Computed values

Compound & Space group & Method & max. atomic-sphere spin moment ms [μ_B] \\
\hline
MnTaO4 & P2/c & r²SCAN+U & 3.32 \\